Simulation summary

| crystal | space group | case | lab value | method | result |
|---|---|---|---|---|---|
| HfZrN2 | Pmma | - | - | PBEsol | lowest optical phonon at the zone centre (negative if imaginary) 131.4 cm⁻¹; electron-phonon coupling constant λ 0.352; electrons' mean free path at 300 K 10.00 nm |
| orthorhombic BaAgSn | No. 44 | - | - | PET-OMat-S (machine-learned potential) | lowest optical phonon at the zone centre (negative if imaginary) 47.22 cm⁻¹ |
| cubic Ti3Pt | No. 223 | - | - | LDA | lowest optical phonon at the zone centre (negative if imaginary) 119.7 cm⁻¹ |
| Hf3TaO | Pm-3m | +3% uniaxial strain along [110] | - | PET-OMat-S (machine-learned potential) | lowest optical phonon at the zone centre (negative if imaginary) 95.46 cm⁻¹ |
| rhombohedral potassium hexafluorobromate(V) | No. 148 | - | - | r²SCAN | lowest optical phonon at the zone centre (negative if imaginary) 73.53 cm⁻¹; mean electronic relative permittivity 2.426; long-wavelength refractive index (mean over directions) 1.557; birefringence (extraordinary less ordinary index) 0.033 |
| SrMnCoP2 | I-4m2 | on the lattice of SrMnIrP2 | - | HSE06 | lowest optical phonon at the zone centre (negative if imaginary) 97.62 cm⁻¹ |
| chalcopyrite copper thiogallate | - | - | - | HSE06 | lowest optical phonon at the zone centre (negative if imaginary) 80.37 cm⁻¹ |
| monoclinic InGeI2Br | No. 8 | - | - | PET-MAD-S 1.6 (machine-learned potential) | lowest optical phonon at the zone centre (negative if imaginary) -60.23 cm⁻¹ |
| orthorhombic lanthanum orthotantalate | - | +3% biaxial strain in the (100) plane | - | HSE06 | lowest optical phonon at the zone centre (negative if imaginary) 69.81 cm⁻¹ |
| orthorhombic In3Al2P4Sb | No. 44 | +1.6% uniaxial strain along [100] | - | PBEsol | lowest optical phonon at the zone centre (negative if imaginary) 41.82 cm⁻¹ |
| rhombohedral Ti2InS | No. 160 | - | - | PET-MAD-S 1.6 (machine-learned potential) | lowest optical phonon at the zone centre (negative if imaginary) 71.71 cm⁻¹ |
| monoclinic CsK2RbAu2P2 | No. 6 | +2% biaxial strain in the (001) plane, other dimensions held | - | r²SCAN | lowest optical phonon at the zone centre (negative if imaginary) 32.77 cm⁻¹ |
| tetragonal La2Zr2O5Se2 | No. 139 | at 6 GPa | - | PBEsol | lowest optical phonon at the zone centre (negative if imaginary) 48.20 cm⁻¹ |
| chalcopyrite AgTlSe2 | - | -2.25% biaxial strain in the (100) plane | - | AM05 | lowest optical phonon at the zone centre (negative if imaginary) 20.11 cm⁻¹ |
| In4GaAs5 | Imm2 | -3% uniaxial strain along [100], other dimensions held | - | r²SCAN | lowest optical phonon at the zone centre (negative if imaginary) 45.60 cm⁻¹ |
| monoclinic Nb4Pt | No. 12 | - | - | PBEsol | lowest optical phonon at the zone centre (negative if imaginary) 75.15 cm⁻¹ |
| MgYSn2 | P4/mmm | +1.5% shear strain between [001] and [110] | - | r²SCAN | lowest optical phonon at the zone centre (negative if imaginary) 82.68 cm⁻¹ |
| VRh3 | Pm-3m | +2.4% uniaxial strain along [001] | - | r²SCAN | lowest optical phonon at the zone centre (negative if imaginary) 102.1 cm⁻¹ |
| tetragonal TaHf2W3 | No. 123 | - | - | PBEsol | lowest optical phonon at the zone centre (negative if imaginary) 58.35 cm⁻¹ |
| tetragonal BaMgAsCl | No. 129 | - | - | r²SCAN | lowest optical phonon at the zone centre (negative if imaginary) 51.28 cm⁻¹; mean electronic relative permittivity 5.843; long-wavelength refractive index (mean over directions) 2.417; birefringence (extraordinary less ordinary index) -0.273 |
| ZrAuAl | P-6m2 | - | - | rev-vdW-DF2 | lowest optical phonon at the zone centre (negative if imaginary) 97.57 cm⁻¹ |
| In3AlP2Sb2 | Pmm2 | - | - | PBEsol | lowest optical phonon at the zone centre (negative if imaginary) 32.93 cm⁻¹; mean lattice thermal conductivity at 300 K 8.546 W/(m K); mean lattice thermal conductivity at 300 K with a single isotope of each element 8.579 W/(m K) |
| tetragonal zirconium(IV) oxide | No. 137 | +2% uniaxial strain along [001] | unstrained ZrO2 (tetragonal, P42/nmc): thermal conductivity = 2.5 W/(m K) (ceramic, 293 K, Y2O3-stabilised (Y-TZP)) | PBEsol | lowest optical phonon at the zone centre (negative if imaginary) 96.95 cm⁻¹; mean lattice thermal conductivity at 300 K 4.584 W/(m K); lattice thermal conductivity across the c axis at 300 K 5.127 W/(m K); lattice thermal conductivity along the c axis at 300 K 3.498 W/(m K); mean lattice thermal conductivity at 300 K with a single isotope of each element 4.598 W/(m K) |
| orthorhombic Ca2Pd4SiGeP2 | No. 38 | - | - | PBEsol | lowest optical phonon at the zone centre (negative if imaginary) 91.45 cm⁻¹ |